Computed values

We ran PET-MAD-S 1.6+D3(BJ) (machine-learned potential) on tetragonal ScGaN2 [P4/mmm] (uniaxial strain ∥ [110]: -0.8%) and found that its energy relative to the unstrained cell is 0.691 meV/atom and its uniaxial stress, positive in tension is -2.734 GPa.
We ran DFT (PBEsol) on Ba2CaWO6 [I4/m] (-4.5% biaxial strain in the (110) plane) and found that its energy relative to the unstrained cell is 58.06 meV/atom and its mean in-plane stress, positive in tension is -15.23 GPa.
When monoclinic TaVO5 [P21/m] (uniaxial strain ∥ [100]: -1%) is calculated with PET-OMat-S (machine-learned potential), the energy relative to the unstrained cell is 0.633 meV/atom and the uniaxial stress, positive in tension is -1.638 GPa.
When a sheet of Re3Te2Se2Br (+1.5% biaxial strain in its plane) is calculated with DFT (PBEsol), the energy relative to the unstrained cell is 3.614 meV/atom and the mean in-plane stress, positive in tension is 1.260 N/m.
We ran WC on rhombohedral SnAl2GeO6 [R3] (-1.2% biaxial strain parallel to (0001)) (remark: doubtful: it includes the strain energy of another functional's geometry) and found that its energy relative to the unstrained cell is 5.348 meV/atom.
When Ta2Ru2IrCo3 [C2/m] (-0.75% biaxial strain in the (001) plane) is calculated with PET-MAD-S 1.6 (machine-learned potential), the energy relative to the unstrained cell is 2.685 meV/atom and the mean in-plane stress, positive in tension is -4.351 GPa.
When trigonal Mg4GeSiO8 [P3m1] (uniaxial strain ∥ [0001]: +1.6%) is calculated with PET-MAD-S 1.6 (machine-learned potential), the energy relative to the unstrained cell is 2.607 meV/atom and the uniaxial stress, positive in tension is 4.919 GPa.
When rock salt PbSe (-1% biaxial strain parallel to (001)) is calculated with PET-MAD-S 1.6 (machine-learned potential), the energy relative to the unstrained cell is 2.275 meV/atom and the mean in-plane stress, positive in tension is -1.290 GPa.
When tetragonal Fe2Co2Pd [I4mm] (+0.75% biaxial strain parallel to (100)) is calculated with EAM (force field), the energy relative to the unstrained cell is 0.475 meV/atom and the mean in-plane stress, positive in tension is 0.848 GPa.
When trigonal Ti2C [R-3m] (-1.5% biaxial (10-10) strain at constant perpendicular cell length) is calculated with MACE-MPA-0 (machine-learned potential), the energy relative to the unstrained cell is 6.554 meV/atom and the mean in-plane stress, positive in tension is -5.521 GPa.
We ran PET-MAD-S 1.6 (machine-learned potential) on monoclinic Na4AuBiS4 [C2/m] (uniaxial strain ∥ [010]: -2.4%) and found that its energy relative to the unstrained cell is 3.259 meV/atom and its uniaxial stress, positive in tension is -1.791 GPa.
When monoclinic Ir2Ni2SiGe3 [Pm] (+3% biaxial strain parallel to (001)) is calculated with PET-OMAD-S (machine-learned potential), the energy relative to the unstrained cell is 17.86 meV/atom and the mean in-plane stress, positive in tension is 6.610 GPa.
When InGaAl2Sb4 [Cm] (+1% uniaxial strain along [001]) is calculated with DFT (PBEsol), the energy relative to the unstrained cell is 0.608 meV/atom and the uniaxial stress, positive in tension is 0.730 GPa.
We ran GFN1-xTB (tight binding) on Al4PAs3 [Pmm2] (-0.8% biaxial strain in the (001) plane) and found that its energy relative to the unstrained cell is 0.737 meV/atom and its mean in-plane stress, positive in tension is -0.703 GPa.
When NiAs-type MoN (+1.5% biaxial strain parallel to (0001)) is calculated with SevenNet-0 (machine-learned potential), the energy relative to the unstrained cell is 7.931 meV/atom and the mean in-plane stress, positive in tension is 8.316 GPa.
When orthorhombic CdZnTe2 [Pmn21] (+2% biaxial strain parallel to (001)) is calculated with DFT (PBE), the energy relative to the unstrained cell is 5.735 meV/atom and the mean in-plane stress, positive in tension is 1.464 GPa.
We ran PBE+D3(BJ) on berndtite (SnS2) [P-3m1] (+0.75% shear deformation between [11-20] and [0001]) and found that its energy relative to the unstrained cell is 0.046 meV/atom and its shear stress is 0.083 GPa.
We ran DFT (PBEsol) on a free-standing 2D crystal of ZrTe5 (ε_biax = +1.6% in plane) and found that its energy relative to the unstrained cell is 4.740 meV/atom and its mean in-plane stress, positive in tension is 1.097 N/m.
When trigonal MgZn2O3 [P3m1] (+1.5% biaxial strain parallel to (0001)) is calculated with vdW-DF-cx, the energy relative to the unstrained cell is 3.567 meV/atom and the mean in-plane stress, positive in tension is 3.216 GPa.
When Zn2SiO4-II (uniaxial strain ∥ [001]: +2.4%) is calculated with rigid-ion Morse (force field), the energy relative to the unstrained cell is 1.397 meV/atom and the uniaxial stress, positive in tension is 1.646 GPa.
We ran SevenNet-l3i5 (machine-learned potential) on orthorhombic V2TaMoO8 [Cmmm] (uniaxial strain ∥ [100]: -0.75%) and found that its energy relative to the unstrained cell is 0.023 meV/atom and its uniaxial stress, positive in tension is -0.454 GPa.
When orthorhombic CoNi3O4 [Cmmm] (uniaxial strain ∥ [001]: +3%) is calculated with rigid-ion Morse (force field), the energy relative to the unstrained cell is 6.766 meV/atom and the uniaxial stress, positive in tension is 7.624 GPa.
We ran DFT (PBE) on monoclinic Ga2AlAs2Sb [Cm] (uniaxial strain ∥ [001]: -1.5%) and found that its energy relative to the unstrained cell is 1.298 meV/atom and its uniaxial stress, positive in tension is -0.977 GPa.
We ran PET-OMat-S (machine-learned potential) on hexagonal Y2SSe2 [P-6m2] (+1% biaxial strain parallel to (0001)) and found that its energy relative to the unstrained cell is 2.859 meV/atom and its mean in-plane stress, positive in tension is 1.486 GPa.